Crystal & Symmetry & Theory & Real dielectric function ε$_1$(633 nm) & Dielectric loss factor ε″ at 633 nm wavelength \\
\hline
CoSn8 & P-62m & DFT-r2SCAN & -23 & 38 \\
ordered Ba$_{0.5}$Sr$_{0.5}$In & Pmm2 & DFT-r2SCAN & 0.91 & 19 \\
CaMgSn$_5$ intermetallic & Cmmm & DFT-r2SCAN & -21 & 24 \\
La4Pt3Sn & Pmm2 & DFT-r2SCAN & 0.09 & 15 \\
Ca$_3$Mg$_2$Zn$_9$ intermetallic & Immm & DFT-r2SCAN & -15 & 21 \\
calcium gallium silicide (CaGaSi) & I4$_1$md & DFT-r2SCAN & 4.2 & 11 \\
Fe2Ni7 & P-62m & DFT-r2SCAN & -10 & 28 \\
RhCu2Au & P4/mmm & DFT-r2SCAN & -9.7 & 25 \\
La$_2$MgIn$_8$ intermetallic & P4/mmm & DFT-r2SCAN & -18 & 20 \\
zirconium aluminum carbide (Zr$_3$Al$_4$C$_6$) & R-3m & DFT-r2SCAN & 3.3 & 6.6 \\
ScHf$_2$Rh$_4$Zn intermetallic & R-3m & DFT-r2SCAN & 2.1 & 11 \\
SrMg$_4$Pd$_2$ intermetallic & P4$_2$/mnm & DFT-r2SCAN & -12 & 10 \\
Ba$_2$ScZn$_3$Sn$_4$ intermetallic & P-4m2 & DFT-r2SCAN & 4.1 & 20 \\
MnRu & Pm-3m & DFT-r2SCAN & 2.0 & 25 \\
hafnium aluminum phosphide (Hf$_4$AlP) & I422 & DFT-r2SCAN & 5.9 & 18 \\
protactinium ruthenium phosphide (PaRuP) & P-6m2 & DFT-r2SCAN & 12 & 29 \\
V$_2$Rh$_3$Pd intermetallic & Cmmm & DFT-r2SCAN & -12 & 46 \\
ZrPtZn2 & F-43m & DFT-r2SCAN & -2.0 & 20 \\
SbP$_2$O$_6$ & Cmcm & DFT-r2SCAN & 3.0 & 0.05 \\
Pd$_2$TiIn intermetallic & P4/mmm & DFT-r2SCAN & 0.52 & 20 \\
Ir$_2$HfSn intermetallic & P6$_3$/mmc & DFT-r2SCAN & 9.2 & 17 \\
ullmannite-type PdSbS & - & DFT-r2SCAN & 1.4 & 15 \\
magnesium nickel iridium silicide (Mg$_2$Ni$_3$IrSi$_4$) & P-4m2 & DFT-r2SCAN & -3.9 & 21 \\
LuCuSn intermetallic & P6$_3$/mmc & DFT-r2SCAN & -5.8 & 19 \\